First-principles data

With PBEsol on rescaled r2SCAN geometries, we obtain for a free-standing 2.97 nm thick (101) film of WSi2 (space group I4/mmm) (30 atomic layers, both faces Si-terminated and cut 0.99 Å above the next W layer, 300 K, current along [010]) (remark: not checked against measurements) a width-normalized ballistic conductance at ΔEF = -0.2 eV of 14.6 G₀/nm, a width-normalized ballistic conductance at ΔEF = -0.1 eV of 12.2 G₀/nm, a width-normalized ballistic conductance at ΔEF = +0.1 eV of 9.02 G₀/nm and a width-normalized ballistic conductance at ΔEF = +0.2 eV of 7.83 G₀/nm.

Calculations on tricarbonyl(1,3-cyclohexadiene)ruthenium adsorbed on α-cristobalite SiO2(101) with 4.9 single silanols per nm² (adsorbed without dissociation, 0.61/nm²) with r2SCAN+rVV10 yield a distortion energy of the surface on adsorption of 0.12 eV, a deformation energy of the adsorbate of 0.02 eV, an interaction energy between the distorted adsorbate and distorted surface of -0.82 eV and a nonlocal correlation contribution to the adsorption energy (dispersion) of -0.41 eV.

Calculations on electron-impact cracking of MoO₂Br₂ gas to MoOBr₂⁺ + O + 2e⁻ with r2SCAN-D4//ωB97X-D3(BJ) (remark: not checked against measurements) yield a thermodynamic threshold energy at 0 K of 15.10 eV.

With scalar-relativistic Hartree-Fock, we obtain for a single gas-phase pair of neutral Kr and Sr atoms (collision treated classically, repulsive wall only, lowest state found, as a function of relative translational energy) (remark: not checked against measurements) a transport cross section at 100 eV of 5.44 Å², a transport cross section at 300 eV of 3.11 Å², a transport cross section at 1000 eV of 1.56 Å² and a transport cross section at 3000 eV of 0.814 Å².

With RPBE-D3//r2SCAN+rVV10, we obtain for AlCl3 adsorbed on a free monolayer of MoS2 (coverage 0.72 per nm², intact) (remark: not checked against measurements; counts from the monomer, though the vapour can be largely dimers) an adsorption energy (negative if bound) of -0.81 eV.

With rev-vdW-DF2//r2SCAN+rVV10, we obtain for the etch step (*Si)3Si• + COF2(g) → (*Si)3SiF + COF(g) (the dangling bond taking F from COF2) on Si(111), with one H on each top Si atom (1.15 nm² cell) (remark: r2SCAN+rVV10 missed its lab check on barriers; a lower path may exist; semilocal DFT tends to lower or remove radicals' barriers) a forward barrier from the adsorbed state of 0.87 eV, a TS energy relative to isolated reactants of 0.68 eV, a reverse activation energy relative to the adsorbed products of 1.32 eV and a max(E_later − E_earlier) over all pairs of states on the reaction pathway, desorption included of 0.87 eV.

Calculations on Mg2Ir5SiB2 (space group P4/mbm) (r2SCAN structure) with LAK + Boltzmann transport with a constant relaxation time (remark: the same calculation in r2SCAN missed its lab check on Hall coefficients for a constant mean free path; the mean Hall coefficient's sign depends on the scattering that is assumed; so anisotropic that a polycrystal's value can lie far from the mean) yield an ordinary Hall coefficient R0 at 295 K in a weak field parallel to a (negative for electron-like carriers) of 3.18 ×10⁻¹⁰ m³/C, a low-field ordinary Hall coeff. (295 K, B ∥ c, n-type negative) of 3.67 ×10⁻¹⁰ m³/C and an ordinary ⟨RH⟩ (295 K, B → 0, orientation average) of 3.34 ×10⁻¹⁰ m³/C.

With LAK on r2SCAN geometries, we obtain for an O atom (bonded to 2 In, 1 Ga and 1 Zn at 1.86 to 2.20 Å) in amorphous 2:1:2 indium-gallium-zinc oxide (defect-free quenched configuration #2) (remark: such values missed their lab check; a learned potential made the glass) a NQCC C_Q for ¹⁷O of -2.23 MHz.

Calculations on the band of the symmetric N-C stretch of CH3 bonded to N (mixed with the rock of CH3 bonded to N; one mode per cell) at the reacting site after the step SiMe3(NMe2) → SiMe3* + NMe2* on bare AlN(10-10) (cell covering 0.9 square nanometres) with rev-vdW-DF2 (remark: not checked against measurements; the product may have lower forms) yield an infrared band strength per cell for out-of-plane polarisation of 14 km/mol.

With LAK + Boltzmann transport, we obtain for Si-terminated MnP-type NiSi(001) under a thin melt-quenched Al2O3 layer (49 overlayer atoms per nm² in a surface cell of 103 Å², substrate cut with the next (Ni) layer 0.59 Å below its top layer, 2 samples averaged) (remark: the same calculation in r2SCAN missed its lab check on pure metals; a learned potential made the layer; the bare face reconstructs in this cell) a surface diffuseness 1 − p (0 = fully specular) of 0.712, a resistivity increase due to surface scattering times film thickness, per surface, for thick films, averaged over the direction of current flow of 12.77 μΩ cm nm, a thickness-normalized surface resistivity contribution, Δρ·t per surface, thick film, [010] current direction of 19.21 μΩ cm nm and a thickness-normalized surface resistivity contribution, Δρ·t per surface, thick film, [100] current direction of 6.41 μΩ cm nm.

Calculations on a slab model of the orthorhombic Pca21 ZrO₂ (101) surface (free-standing, 8 cation layers) (polar c axis, 1 O replaced by N on the positive surface and 1 by F on the negative surface per 37 Å² cell) with r2SCAN+rVV10 (remark: not checked against measurements) yield an interlayer relaxation between cation layers 1 and 2 relative to the bulk (numbered from the positive polar surface) of -27.2 %, an interlayer relaxation between cation layers 2 and 3 relative to the bulk (numbered from the positive polar surface) of 9.2 %, an interlayer relaxation between cation layers 3 and 4 relative to the bulk (numbered from the positive polar surface) of -2.4 %, an interlayer relaxation between cation layers 4 and 5 relative to the bulk (numbered from the positive polar surface) of 1.6 %, an interlayer relaxation between cation layers 5 and 6 relative to the bulk (numbered from the positive polar surface) of -1.8 % and an interlayer relaxation between cation layers 6 and 7 relative to the bulk (numbered from the positive polar surface) of 5.9 %.

Calculations on tetragonal (P42/nmc) HfO2 with La on 6.25% of the cation sites, Gd on 6.25% of the cation sites and compensating vacancies on 3.12% of the O sites (stress-free, one quasi-random Hf28La2Gd2O62 cell) with DFT (PBEsol) (remark: not checked against measurements; the tetragonal cell is distorted, and is tetragonal only on average; 4f levels left out) yield a computed band-gap energy (counting any defect levels) of 4.16 eV.